Calculated properties

At the rev-vdW-DF2 level, zirconium disulfide (P6_3mc) shows a volume of 23 Å³/atom.
At the r2SCAN meta-GGA level, a (101) slab of MgTi2Ir2 (thickness t ≈ 11 Å (ordered-cell indices), Co substitution at the outermost Ir sites) shows a density of states within about 0.2 eV of the Fermi level of 0.718 states/eV per atom.
At the r²SCAN+D3(BJ) level, Sn-site Re in LN-type ZnSnO3 (1 out of 8) shows a net spin moment of the cell of 3 μB and a largest spin moment on one atom of 1.745 μB.
At the DFT (PBEsol) level, a germanium dopant on an aluminum site (GeAl) (next to 2 Al, 4 B and 8 Ru) in Ru4Al3B2 (P4/mmm) (substitution level 1/12) shows a density of states within about 0.4 eV of the Fermi level of 0.286 states/eV per atom.
According to DFT (PBEsol), the (100) surface of AgGaS2 (Pmn21) (5.8 Å film) has a computed smallest direct gap of 1.581 eV. Experimentally, bulk AgGaS2 (I-42d) has a band gap of 2.7 eV (300 K, thermal gap).
According to r2SCAN meta-GGA, Nb2RhAl3 (P6_3/mmc) has a shear modulus (Hill average) of 102.2 GPa, a Young's modulus (Hill average) of 256.7 GPa, an elastic constant C11 of 305.5 GPa, an elastic constant C12 of 88.28 GPa, an elastic constant C13 of 123.6 GPa and an elastic constant C33 of 296.9 GPa.
At the r2SCAN meta-GGA level, Sc2Pt8As (P4/mmm) shows a lattice constant a of 3.982 Å and a lattice constant c of 11.13 Å.
At the OFR2 level, a cadmium dopant on a tin site (CdSn) in PtPd9Sn2 (P4/mmm) (substitution level 1/4) shows a density of states within about 0.4 eV of the Fermi level of 0.974 states/eV per atom.
According to DFT (PBEsol), Re4Al11 (P-1) has a density of states within about 0.4 eV of the Fermi level of 0.224 states/eV per atom.
According to r2SCAN meta-GGA, a (11-20)-oriented YScAu2Ge2 surface (P3m1) (8.7 Å slab) has a mean distance to the nearest neighbour of 2.678 Å, a distance between the film's outermost nuclei of 7.038 Å and a shortest distance between two atoms of 2.505 Å.
At the DFT (PBEsol) level, Ti3Rh (Cmcm) shows a density of states within about 0.2 eV of the Fermi level of 1.010 states/eV per atom, a shear modulus (Hill average) of 63.21 GPa, a Young's modulus (Hill average) of 167.2 GPa, a Poisson's ratio (Hill average) of 0.323, a longitudinal speed of sound in a polycrystal of 5.987 km/s and a transverse speed of sound in a polycrystal of 3.062 km/s.
At the HSEsol level, potassium tetrachloroferrate(III) (P2_1/c) shows a largest spin moment on one atom of 4.012 μB.
At the PBEsol+DMFT level, Sc3Ru2In3 (P31m) shows a largest lasting moment of a d shell in the paramagnet of 0.119 μB and a largest instantaneous moment of a d shell of 1.466 μB.
At the DFT (PBEsol) level, the (100) surface of Sr2ZnPAs (P21/m) (14.1 Å film) shows an ionization potential of 3.1 eV.
According to DFT (PBEsol), Sn substituting for In (site 4 of 8) in In4P3As (P3m1) (1 in 24) (remark: doubtful) has a net spin moment of the cell of 0.260 μB and a largest spin moment on one atom of 0.036 μB.
According to r2SCAN meta-GGA, Mn2ZnO6 (P-31m) has a formation energy of -1.6 eV/atom.
At the PET-MAD-S 1.6 (machine-learned potential) level, a platinum dopant on a gold site (PtAu) in Au2ZnAt4 (P-42m) (substitution level 1/8) shows a substitution energy of 0.8 eV.
According to HSE06 hybrid DFT, a (10-11)-oriented Sc6ReO12 surface (R-3) (11.7 Å slab) has a computed band gap of 1.8 eV.
At the r2SCAN meta-GGA level, MnRuIn2Sn2 (P42_12) (remark: doubtful: it includes the strain energy of another functional's geometry) shows an energy of mixing from RuInSn and MnInSn in the P4/mbm structure of -44.77 meV/atom.
At the HSE12s level, USSe (Pnma) shows a largest spin moment on one atom of 1.872 μB.
According to BEEF-vdW, a nitrogen dopant on a sulfur site (NS) (site 2 of 3) in NbW2S3Te3 (Cm) (substitution level 1/9) (remark: doubtful: it includes the strain energy of another functional's geometry) has a substitution energy of 1.5 eV.
At the DFT (PBEsol) level, Ga8Si3GeO4 (C2) shows a formation energy of -0.6 eV/atom.
According to DFT (PBEsol), RbCsAu4AsP (F222) has an onset of strong absorption (10 per μm) of 1.197 eV, a reflectance at 589 nm of 42.49 %, a refractive index at 589 nm of 2.859, a refractive index at 193 nm of 1.505 and an extinction coefficient at 193 nm of 1.164.
According to r2SCAN meta-GGA, a molybdenum dopant on a vanadium site (Mo_V) in HfV6Ge6 (P6/mmm) (substitution level 1/18) (remark: doubtful) has a substitution energy of 0.6 eV.
According to r2SCAN meta-GGA, a (001) slab of TaMo (thickness ≈ 11 Å, indexed as {110} in the underlying cubic cell, Ti substituted for the outermost Ta) has a work function of 4.6 eV.
At the r²SCAN+SOC level, a sheet of Pt4S3Se3Te2 (Cm) (1 layer) (remark: doubtful) shows an electron affinity of 5.1 eV.
At the DFT-LDA level, a (101)-oriented silver(II) fluoride surface (I4/mcm) (8.6 Å slab) shows a work function of 7.2 eV.
According to vdW-DF-cx, the (110) surface of Heusler NbNi2Ga (Fm-3m) (4.2 Å film) (remark: doubtful) has a work function of 4.4 eV.
According to DFT-LDA, MnPt2Se6 (C2/m) has a computed band gap of 0.0 eV.
According to r²SCAN+rVV10, a cobalt dopant on a copper site (CoCu) in Cu2Al2S3Se (C2) (substitution level 1/8) has a computed widest gap near the Fermi level of 1.073 eV and a computed gap between filled and empty levels of 1.073 eV.
At the MS1 level, a phosphorus dopant on a carbon site (PC) (next to 2 Nb, 2 Ta and 2 Ti) in Ti2TaNbC4 (I4/mmm) (substitution level 1/16) shows a density of states within about 0.4 eV of the Fermi level of 0.277 states/eV per atom.
According to HSE06 hybrid DFT, a silver dopant on a molybdenum site (AgMo) in alpha-molybdenum trioxide (Ag doping level: 25%) has a computed gap between filled and empty levels of 0.081 eV, a net spin moment of the cell of 3 μB and a largest spin moment on one atom of 0.839 μB.